Computed values

Compound	Case	Method	Remark	E(-1/-2) − E$_V$, with E$_V$ of In$_{0.5}$Ga$_{0.5}$As [eV]
a Ga vacancy near the interface of Al2O3 on As-terminated In0.5Ga0.5As(001)	5.4 Å into the In0.5Ga0.5As from interface 1, the upper As-terminated (001) face of In0.5Ga0.5As against Al2O3, at a site bonded to 4 As	TASK	one site in one model; a metastable level in HSE06; not converged with the cell's size; the same calculation in HSE06 missed its lab check	0.28